Q: What does DFT-HSE06 give for KO3At (R3c)?
A: The enthalpy of formation is -0.92 eV per atom.